Relaxed structures from a DFT study of Ge on Si's site near the interface of pseudomorphic Si0.75Ge0.25 on Si(001)

They can include metastable forms and reference structures, such as a clean host or a free molecule. Learned potentials proposed many of the starting structures, and made any amorphous part.

A periodic cell (Ge31Si209), relaxed in r2SCAN:
240
Lattice="12.174 0 0 0 12.174 0 0 0 32.9198" pbc="T T T"
Si 7.915 0.599 0.693
Si 11.564 1.853 0.698
Si 3.038 3.032 0.715
Si 6.681 4.287 0.695
Ge 10.344 5.475 0.719
Si 1.83 6.685 0.713
Si 5.47 7.925 0.711
Ge 9.122 9.135 0.718
Ge 0.629 10.309 0.696
Si 4.269 11.565 0.719
Ge 0.014 0.025 2.092
Si 3.66 1.216 2.085
Ge 7.311 2.444 2.087
Si 10.969 3.633 2.11
Si 2.408 4.851 2.066
Si 6.106 6.108 2.06
Si 9.751 7.309 2.123
Si 1.231 8.481 2.112
Si 4.858 9.739 2.092
Si 8.474 10.979 2.092
Ge 4.25 5.497 3.442
Si 7.912 6.71 3.442
Si 1.864 0.61 3.471
Si 5.47 1.798 3.465
Si 9.163 3.03 3.48
Si 0.604 4.275 3.464
Si 11.581 7.895 3.48
Si 3.041 9.136 3.47
Si 6.672 10.353 3.465
Ge 10.308 11.568 3.5
Si 6.09 0.003 4.843
Si 3.614 7.319 4.844
Si 7.297 8.517 4.795
Si 10.975 9.71 4.833
Si 2.467 10.974 4.829
Si 9.722 1.244 4.896
Ge 1.212 2.435 4.872
Ge 4.871 3.627 4.88
Ge 8.534 4.879 4.857
Si 0.006 6.078 4.859
Si 7.89 0.641 6.226
Si 1.824 6.683 6.228
Ge 5.481 7.885 6.208
Ge 9.137 9.082 6.206
Ge 0.621 10.367 6.226
Si 4.263 11.615 6.204
Si 11.537 1.826 6.272
Si 3.032 3.05 6.285
Si 6.709 4.254 6.265
Si 10.384 5.466 6.254
Si 0.001 0.028 7.644
Si 3.658 1.225 7.621
Si 7.306 2.44 7.622
Si 10.96 3.652 7.64
Si 2.431 4.878 7.625
Si 6.083 6.054 7.627
Si 9.725 7.25 7.621
Si 1.211 8.499 7.586
Ge 4.884 9.785 7.602
Ge 8.541 10.977 7.616
Si 1.835 0.63 8.991
Si 5.479 1.855 8.982
Si 9.128 3.032 8.998
Si 0.616 4.267 9.003
Si 4.264 5.447 8.989
Si 7.907 6.651 8.976
Ge 11.558 7.916 9.004
Ge 3.008 9.144 9.001
Si 6.712 10.355 9.002
Si 10.378 11.576 9.024
Ge 6.119 0.026 10.376
Si 9.734 1.214 10.369
Si 1.255 2.454 10.36
Si 4.869 3.647 10.381
Si 8.49 4.845 10.355
Si 0.028 6.077 10.385
Ge 3.661 7.27 10.408
Ge 7.317 8.505 10.377
Si 10.955 9.762 10.411
Si 2.38 10.987 10.374
Ge 11.592 1.798 11.745
Ge 10.323 5.509 11.736
Si 7.952 0.628 11.785
Si 3.048 3.057 11.758
Si 6.691 4.257 11.751
Si 1.812 6.675 11.792
Si 5.5 7.875 11.792
Si 9.139 9.161 11.778
Si 0.61 10.344 11.768
Ge 4.223 11.581 11.76
Si 3.615 1.243 13.145
Si 7.323 2.453 13.124
Si 2.449 4.866 13.149
Si 9.7 7.337 13.14
Si 1.241 8.525 13.124
Ge 10.958 3.66 13.176
Si 6.098 6.063 13.154
Ge 4.88 9.714 13.178
Si 8.531 10.972 13.152
Si 0.012 12.136 13.162
Si 1.831 0.578 14.513
Ge 5.478 1.831 14.524
Si 9.094 3.07 14.533
Si 0.648 4.259 14.522
Si 4.268 5.477 14.522
Si 7.908 6.703 14.524
Ge 11.556 7.946 14.508
Si 3.022 9.107 14.549
Si 6.729 10.361 14.545
Si 10.355 11.557 14.517
Ge 9.721 1.222 15.908
Ge 1.231 2.419 15.916
Si 4.873 3.681 15.919
Si 8.511 4.885 15.901
Ge 0.019 6.074 15.926
Si 3.663 7.294 15.899
Si 7.311 8.526 15.896
Si 10.948 9.771 15.921
Si 2.436 10.947 15.895
Si 6.087 12.154 15.92
Si 7.882 0.596 17.301
Si 11.559 1.829 17.311
Si 3.076 3.054 17.297
Si 6.698 4.275 17.276
Si 10.323 5.462 17.285
Si 1.869 6.7 17.298
Si 5.485 7.919 17.262
Si 9.125 9.134 17.269
Si 0.612 10.364 17.268
Si 4.255 11.557 17.269
Si 3.663 1.213 18.641
Si 7.298 2.442 18.642
Si 6.082 6.095 18.639
Si 9.713 7.298 18.621
Si 1.25 8.541 18.621
Si 4.875 9.739 18.636
Si 8.518 10.95 18.65
Si 0.002 -0.001 18.652
Si 10.947 3.654 18.659
Si 2.443 4.869 18.658
Si 1.833 0.609 20.004
Si 5.48 1.827 20.009
Si 9.121 3.044 20.012
Si 0.61 4.256 20.01
Si 4.266 5.481 20.012
Si 7.904 6.7 20.004
Ge 11.569 7.914 19.999
Si 3.055 9.137 20.005
Si 6.694 10.346 20.008
Si 10.344 11.57 20.008
Si 6.089 0 21.369
Si 9.735 1.22 21.37
Si 1.22 2.431 21.367
Si 4.872 3.653 21.371
Si 8.518 4.874 21.367
Si 0.01 6.064 21.388
Si 3.653 7.307 21.369
Si 7.302 8.523 21.371
Si 10.948 9.763 21.387
Si 2.439 10.959 21.368
Si 7.913 0.606 22.732
Si 11.565 1.826 22.728
Si 3.043 3.046 22.729
Si 6.697 4.261 22.732
Si 10.345 5.474 22.733
Si 1.832 6.696 22.736
Si 5.477 7.914 22.732
Si 9.126 9.133 22.736
Si 0.611 10.355 22.733
Si 4.263 11.568 22.73
Si 0 0.005 24.095
Si 3.652 1.22 24.091
Si 7.305 2.434 24.091
Si 10.954 3.649 24.094
Si 2.438 4.869 24.095
Si 6.086 6.087 24.092
Si 9.74 7.304 24.091
Si 1.216 8.524 24.091
Si 4.87 9.741 24.091
Si 8.519 10.958 24.099
Si 3.043 9.134 25.45
Si 1.826 0.615 25.454
Si 5.478 1.826 25.451
Si 9.13 3.039 25.455
Si 0.608 4.263 25.452
Si 4.263 5.477 25.454
Si 7.914 6.694 25.452
Si 11.564 7.914 25.453
Si 6.692 10.348 25.456
Si 10.348 11.567 25.455
Si 6.083 0 26.815
Si 9.739 1.217 26.819
Si 1.218 2.44 26.816
Si 4.871 3.651 26.813
Si 8.519 4.866 26.814
Si 12.172 6.088 26.815
Si 3.651 7.306 26.809
Si 7.306 8.52 26.812
Si 10.956 9.74 26.815
Si 2.434 10.96 26.811
Si 7.908 0.608 28.175
Si 11.567 1.83 28.178
Si 3.046 3.046 28.175
Si 6.693 4.257 28.176
Si 10.345 5.474 28.173
Si 1.827 6.699 28.172
Si 5.478 7.91 28.168
Si 9.13 9.132 28.175
Si 0.61 10.35 28.172
Si 4.257 11.567 28.176
Si 0.005 0.001 29.533
Si 3.651 1.221 29.539
Si 7.299 2.431 29.539
Si 10.956 3.654 29.543
Si 2.437 4.874 29.533
Si 6.079 6.084 29.532
Si 9.733 7.301 29.53
Si 1.221 8.525 29.533
Si 4.872 9.735 29.527
Si 8.52 10.959 29.537
Si 1.827 0.609 30.899
Si 5.474 1.827 30.907
Si 9.125 3.039 30.898
Si 0.616 4.265 30.896
Si 4.256 5.48 30.903
Si 7.903 6.696 30.888
Si 11.563 7.908 30.882
Si 3.053 9.125 30.893
Si 6.691 10.349 30.893
Si 10.351 11.573 30.891
Si 8.495 4.867 32.243
Si 7.276 8.515 32.247
Si 10.953 9.735 32.226
Si 2.473 10.96 32.245
Si 9.743 1.218 32.264
Si 1.22 2.438 32.26
Si 4.857 3.654 32.269
Si 0.019 6.097 32.251
Si 3.65 7.305 32.271
Si 6.086 12.171 32.264

A periodic cell (Ge31Si209, charge +1, net moment 1 μB), relaxed in r2SCAN:
240
Lattice="12.174 0 0 0 12.174 0 0 0 32.9198" pbc="T T T"
Si 7.917 0.602 0.691
Si 11.565 1.857 0.696
Si 3.04 3.036 0.714
Si 6.682 4.29 0.694
Ge 10.346 5.478 0.717
Si 1.831 6.688 0.711
Si 5.471 7.928 0.71
Ge 9.123 9.137 0.716
Ge 0.63 10.312 0.694
Si 4.271 11.568 0.718
Ge 0.012 0.03 2.091
Si 3.659 1.22 2.084
Ge 7.31 2.448 2.087
Si 10.969 3.638 2.109
Si 2.407 4.856 2.065
Si 6.106 6.113 2.06
Si 9.751 7.314 2.122
Si 1.23 8.485 2.11
Si 4.857 9.743 2.09
Si 8.473 10.983 2.09
Ge 4.252 5.499 3.442
Si 7.914 6.713 3.441
Si 1.866 0.612 3.47
Si 5.472 1.8 3.464
Si 9.165 3.032 3.479
Si 0.606 4.277 3.463
Si 11.583 7.897 3.478
Si 3.042 9.138 3.468
Si 6.673 10.355 3.463
Ge 10.309 11.57 3.498
Si 6.088 0.007 4.843
Si 3.612 7.323 4.844
Si 7.296 8.522 4.795
Si 10.973 9.714 4.831
Si 2.465 10.977 4.828
Si 9.721 1.248 4.895
Ge 1.21 2.438 4.871
Ge 4.87 3.631 4.88
Ge 8.533 4.882 4.856
Si 0.005 6.082 4.86
Si 7.891 0.641 6.225
Si 1.826 6.684 6.228
Ge 5.483 7.885 6.206
Ge 9.139 9.082 6.205
Ge 0.622 10.368 6.224
Si 4.263 11.615 6.203
Si 11.537 1.827 6.271
Si 3.033 3.05 6.284
Si 6.71 4.254 6.264
Si 10.385 5.466 6.253
Si -0.001 0.03 7.644
Si 3.656 1.227 7.622
Si 7.305 2.442 7.623
Si 10.959 3.653 7.641
Si 2.429 4.88 7.626
Si 6.081 6.056 7.627
Si 9.723 7.252 7.621
Si 1.209 8.502 7.586
Ge 4.881 9.788 7.601
Ge 8.539 10.979 7.617
Si 1.836 0.628 8.99
Si 5.479 1.853 8.981
Si 9.13 3.03 8.998
Si 0.616 4.265 9.002
Si 4.265 5.444 8.989
Si 7.908 6.649 8.976
Ge 11.559 7.914 9.004
Ge 3.011 9.143 9.002
Si 6.714 10.352 9.001
Si 10.379 11.574 9.024
Ge 6.116 0.026 10.376
Si 9.732 1.214 10.37
Si 1.252 2.453 10.361
Si 4.868 3.646 10.383
Si 8.489 4.845 10.357
Si 0.026 6.077 10.386
Ge 3.659 7.269 10.409
Ge 7.315 8.505 10.378
Si 10.953 9.762 10.412
Si 2.378 10.987 10.375
Ge 11.593 1.795 11.745
Ge 10.324 5.506 11.736
Si 7.953 0.623 11.785
Si 3.048 3.053 11.758
Si 6.691 4.254 11.752
Si 1.812 6.671 11.792
Si 5.502 7.871 11.793
Si 9.14 9.157 11.779
Si 0.61 10.34 11.769
Ge 4.225 11.576 11.761
Si 3.613 1.242 13.146
Si 7.32 2.45 13.125
Si 2.448 4.863 13.15
Si 9.699 7.335 13.142
Si 1.239 8.524 13.126
Ge 10.956 3.658 13.177
Si 6.097 6.061 13.156
Ge 4.878 9.712 13.18
Si 8.529 10.97 13.154
Si 0.01 12.135 13.163
Si 1.832 0.573 14.514
Ge 5.479 1.826 14.525
Si 9.094 3.065 14.534
Si 0.65 4.254 14.522
Si 4.269 5.473 14.523
Si 7.908 6.698 14.526
Ge 11.557 7.941 14.509
Si 3.023 9.103 14.55
Si 6.731 10.355 14.546
Si 10.356 11.552 14.518
Ge 9.719 1.218 15.91
Ge 1.229 2.416 15.918
Si 4.871 3.678 15.92
Si 8.51 4.882 15.902
Ge 0.017 6.071 15.928
Si 3.662 7.291 15.901
Si 7.31 8.523 15.898
Si 10.946 9.768 15.923
Si 2.435 10.944 15.896
Si 6.085 12.151 15.921
Si 7.883 0.592 17.302
Si 11.559 1.824 17.313
Si 3.078 3.049 17.298
Si 6.698 4.27 17.276
Si 10.325 5.457 17.286
Si 1.87 6.695 17.298
Si 5.486 7.915 17.263
Si 9.126 9.13 17.271
Si 0.613 10.359 17.268
Si 4.255 11.552 17.27
Si 3.662 1.21 18.642
Si 7.296 2.439 18.643
Si 6.081 6.093 18.639
Si 9.713 7.295 18.623
Si 1.249 8.538 18.622
Si 4.874 9.736 18.637
Si 10.946 3.651 18.66
Si 2.442 4.866 18.659
Si 8.517 10.947 18.651
Si 0.001 12.17 18.653
Si 1.834 0.606 20.005
Si 5.481 1.824 20.01
Si 9.121 3.041 20.012
Si 0.611 4.253 20.01
Si 4.268 5.477 20.013
Si 7.905 6.697 20.004
Ge 11.571 7.91 20.001
Si 3.055 9.133 20.006
Si 6.695 10.343 20.009
Si 10.345 11.567 20.009
Si 9.734 1.218 21.371
Si 1.219 2.429 21.368
Si 4.871 3.651 21.372
Si 8.517 4.873 21.367
Si 0.01 6.062 21.389
Si 3.652 7.305 21.369
Si 7.301 8.521 21.372
Si 10.947 9.762 21.388
Si 2.438 10.957 21.368
Si 6.089 12.172 21.369
Si 7.914 0.605 22.733
Si 11.566 1.825 22.729
Si 3.044 3.045 22.73
Si 6.698 4.26 22.733
Si 10.346 5.473 22.733
Si 1.833 6.694 22.736
Si 5.478 7.912 22.732
Si 9.126 9.132 22.737
Si 0.612 10.353 22.733
Si 4.263 11.567 22.73
Si 0 0.004 24.095
Si 3.651 1.22 24.091
Si 7.305 2.434 24.092
Si 10.954 3.649 24.094
Si 2.437 4.869 24.095
Si 6.086 6.087 24.092
Si 9.739 7.304 24.091
Si 1.215 8.524 24.091
Si 4.869 9.741 24.091
Si 8.518 10.957 24.099
Si 3.044 9.134 25.45
Si 1.827 0.615 25.453
Si 5.479 1.826 25.451
Si 9.131 3.04 25.455
Si 0.609 4.263 25.452
Si 4.264 5.478 25.454
Si 7.915 6.694 25.452
Si 11.565 7.914 25.453
Si 6.693 10.348 25.456
Si 10.349 11.567 25.455
Si 6.082 0.002 26.814
Si 9.738 1.219 26.819
Si 1.217 2.441 26.815
Si 4.87 3.652 26.813
Si 8.519 4.868 26.813
Si 12.172 6.09 26.814
Si 3.651 7.308 26.809
Si 7.305 8.522 26.812
Si 10.956 9.742 26.814
Si 2.434 10.962 26.811
Si 7.91 0.61 28.175
Si 11.568 1.832 28.177
Si 3.047 3.048 28.174
Si 6.695 4.259 28.175
Si 10.346 5.477 28.173
Si 1.828 6.7 28.171
Si 5.479 7.912 28.168
Si 9.131 9.134 28.174
Si 0.612 10.351 28.172
Si 4.258 11.569 28.176
Si 0.004 0.005 29.533
Si 3.651 1.224 29.538
Si 7.299 2.434 29.538
Si 10.956 3.657 29.542
Si 2.437 4.877 29.532
Si 6.078 6.087 29.531
Si 9.733 7.304 29.53
Si 1.22 8.528 29.532
Si 4.872 9.739 29.526
Si 8.52 10.962 29.536
Si 1.829 0.613 30.898
Si 5.475 1.83 30.905
Si 9.126 3.042 30.897
Si 0.617 4.268 30.895
Si 4.258 5.483 30.902
Si 7.904 6.699 30.887
Si 11.565 7.911 30.882
Si 3.055 9.128 30.892
Si 6.692 10.352 30.892
Si 10.352 11.576 30.889
Si 8.495 4.871 32.242
Si 0.018 6.101 32.249
Si 7.275 8.519 32.246
Si 10.952 9.74 32.225
Si 2.472 10.964 32.244
Si 6.086 0.001 32.263
Si 9.742 1.222 32.263
Si 1.22 2.442 32.259
Si 4.857 3.658 32.267
Si 3.649 7.308 32.27

A periodic cell (Ge31Si209, charge +2), relaxed in r2SCAN:
240
Lattice="12.174 0 0 0 12.174 0 0 0 32.9198" pbc="T T T"
Si 7.915 0.6 0.689
Si 11.564 1.855 0.693
Si 3.04 3.034 0.713
Si 6.681 4.287 0.692
Ge 10.345 5.475 0.714
Si 1.83 6.685 0.708
Si 5.47 7.926 0.707
Ge 9.122 9.135 0.714
Ge 0.63 10.31 0.691
Si 4.27 11.566 0.716
Ge 0.008 0.03 2.088
Si 3.656 1.219 2.082
Ge 7.306 2.448 2.085
Si 10.965 3.638 2.107
Si 2.404 4.855 2.063
Si 6.102 6.113 2.058
Si 9.747 7.313 2.12
Si 1.226 8.484 2.107
Si 4.853 9.742 2.088
Si 8.468 10.982 2.088
Ge 4.252 5.496 3.441
Si 7.914 6.71 3.439
Si 1.864 0.608 3.467
Si 5.471 1.797 3.462
Si 9.164 3.029 3.476
Si 0.605 4.275 3.461
Si 11.582 7.894 3.475
Si 3.041 9.135 3.465
Si 6.671 10.353 3.46
Ge 10.308 11.567 3.494
Si 6.085 0.006 4.842
Si 3.608 7.323 4.843
Si 7.292 8.522 4.794
Si 10.969 9.713 4.829
Si 2.462 10.975 4.826
Si 9.717 1.246 4.893
Ge 1.206 2.437 4.869
Ge 4.866 3.63 4.878
Ge 8.529 4.882 4.855
Si 0.002 6.081 4.858
Si 7.889 0.639 6.223
Si 1.826 6.682 6.227
Ge 5.483 7.881 6.204
Ge 9.138 9.08 6.203
Ge 0.621 10.365 6.222
Si 4.261 11.612 6.201
Si 11.536 1.824 6.268
Si 3.032 3.046 6.282
Si 6.71 4.251 6.262
Si 10.385 5.463 6.251
Si 12.17 0.029 7.642
Si 3.654 1.226 7.621
Si 7.302 2.442 7.623
Si 10.956 3.652 7.639
Si 2.426 4.879 7.625
Si 6.078 6.056 7.626
Si 9.72 7.252 7.619
Si 1.206 8.502 7.585
Ge 4.877 9.787 7.601
Ge 8.536 10.979 7.616
Si 1.835 0.625 8.987
Si 5.479 1.85 8.979
Si 9.13 3.028 8.996
Si 0.615 4.262 9
Si 4.264 5.44 8.987
Si 7.908 6.645 8.975
Ge 11.558 7.911 9.002
Ge 3.011 9.14 9.002
Si 6.714 10.348 8.999
Si 10.38 11.571 9.023
Ge 6.113 0.025 10.375
Si 9.73 1.213 10.369
Si 1.25 2.451 10.36
Si 4.866 3.645 10.382
Si 8.487 4.844 10.356
Si 0.025 6.076 10.386
Ge 3.657 7.269 10.409
Ge 7.313 8.504 10.378
Si 10.95 9.761 10.411
Si 2.375 10.987 10.375
Ge 11.594 1.792 11.744
Ge 10.325 5.503 11.736
Si 7.953 0.62 11.784
Si 3.048 3.05 11.756
Si 6.692 4.251 11.751
Si 1.813 6.669 11.791
Si 5.503 7.868 11.792
Si 9.141 9.154 11.779
Si 0.61 10.337 11.768
Ge 4.226 11.573 11.76
Si 3.612 1.241 13.146
Si 7.318 2.449 13.124
Si 2.447 4.863 13.149
Si 9.697 7.334 13.142
Si 1.238 8.523 13.126
Ge 10.954 3.658 13.177
Si 6.097 6.06 13.156
Ge 4.876 9.711 13.179
Si 8.527 10.968 13.153
Si 0.008 12.134 13.163
Si 1.834 0.57 14.514
Ge 5.481 1.823 14.524
Si 9.096 3.061 14.533
Si 0.652 4.251 14.521
Si 4.27 5.47 14.522
Si 7.91 6.696 14.526
Ge 11.559 7.938 14.508
Si 3.024 9.1 14.55
Si 6.732 10.352 14.546
Si 10.357 11.548 14.518
Ge 9.718 1.217 15.91
Ge 1.229 2.415 15.918
Si 4.871 3.677 15.919
Si 8.51 4.881 15.902
Ge 0.017 6.07 15.927
Si 3.662 7.289 15.9
Si 7.31 8.522 15.899
Si 10.946 9.766 15.923
Si 2.435 10.944 15.897
Si 6.084 12.149 15.92
Si 7.885 0.588 17.302
Si 11.561 1.821 17.312
Si 3.08 3.046 17.298
Si 6.7 4.267 17.275
Si 10.326 5.454 17.286
Si 1.873 6.692 17.297
Si 5.487 7.912 17.263
Si 9.128 9.127 17.271
Si 0.615 10.356 17.268
Si 4.257 11.55 17.27
Si 3.662 1.208 18.642
Si 7.296 2.437 18.642
Si 6.081 6.091 18.639
Si 9.712 7.293 18.622
Si 1.248 8.536 18.621
Si 4.874 9.734 18.637
Si 10.945 3.649 18.66
Si 2.441 4.864 18.659
Si 8.517 10.945 18.651
Si 0.001 12.168 18.653
Si 1.836 0.603 20.004
Si 5.483 1.821 20.01
Si 9.123 3.038 20.012
Si 0.613 4.249 20.01
Si 4.27 5.474 20.012
Si 7.907 6.694 20.003
Ge 11.573 7.907 20
Si 3.057 9.13 20.005
Si 6.696 10.34 20.009
Si 10.347 11.564 20.009
Si 9.734 1.216 21.37
Si 1.219 2.427 21.367
Si 4.871 3.649 21.371
Si 8.517 4.871 21.366
Si 0.009 6.06 21.388
Si 3.651 7.303 21.368
Si 7.301 8.519 21.37
Si 10.946 9.76 21.387
Si 2.438 10.955 21.367
Si 6.089 12.171 21.369
Si 7.916 0.602 22.732
Si 11.567 1.822 22.728
Si 3.046 3.042 22.729
Si 6.699 4.257 22.732
Si 10.348 5.47 22.732
Si 1.834 6.691 22.735
Si 5.48 7.909 22.731
Si 9.127 9.128 22.736
Si 0.614 10.35 22.732
Si 4.265 11.563 22.729
Si -0.001 0.002 24.093
Si 3.65 1.218 24.089
Si 7.304 2.432 24.09
Si 10.953 3.647 24.093
Si 2.436 4.868 24.094
Si 6.085 6.085 24.091
Si 9.738 7.302 24.09
Si 1.214 8.522 24.09
Si 4.868 9.739 24.089
Si 8.517 10.955 24.097
Si 5.48 1.824 25.449
Si 3.045 9.131 25.448
Si 1.828 0.612 25.452
Si 9.132 3.037 25.453
Si 0.61 4.261 25.451
Si 4.265 5.475 25.453
Si 7.916 6.691 25.45
Si 11.566 7.912 25.451
Si 6.694 10.346 25.455
Si 10.35 11.563 25.453
Si 6.081 0 26.812
Si 9.737 1.216 26.817
Si 1.215 2.439 26.814
Si 4.868 3.65 26.811
Si 8.518 4.866 26.812
Si 12.17 6.088 26.813
Si 3.649 7.306 26.807
Si 7.303 8.52 26.81
Si 10.954 9.74 26.813
Si 2.432 10.96 26.809
Si 7.91 0.607 28.173
Si 11.568 1.829 28.175
Si 3.047 3.046 28.172
Si 6.695 4.257 28.173
Si 10.347 5.474 28.172
Si 1.828 6.698 28.169
Si 5.48 7.91 28.166
Si 9.131 9.131 28.172
Si 0.612 10.349 28.17
Si 4.258 11.567 28.174
Si 0.002 0.004 29.531
Si 3.648 1.223 29.536
Si 7.296 2.433 29.536
Si 10.953 3.655 29.54
Si 2.434 4.875 29.53
Si 6.076 6.086 29.529
Si 9.731 7.303 29.528
Si 1.218 8.527 29.53
Si 4.869 9.738 29.524
Si 8.517 10.96 29.534
Si 1.829 0.611 30.896
Si 5.475 1.828 30.903
Si 9.126 3.04 30.895
Si 0.617 4.265 30.892
Si 4.257 5.481 30.899
Si 7.904 6.697 30.885
Si 11.565 7.909 30.88
Si 3.054 9.126 30.89
Si 6.692 10.35 30.89
Si 10.352 11.574 30.887
Si 8.492 4.87 32.24
Si 0.015 6.1 32.247
Si 7.271 8.518 32.244
Si 10.949 9.74 32.223
Si 2.469 10.963 32.242
Si 6.082 0.001 32.261
Si 9.739 1.221 32.261
Si 1.217 2.442 32.257
Si 4.854 3.657 32.265
Si 3.646 7.307 32.267
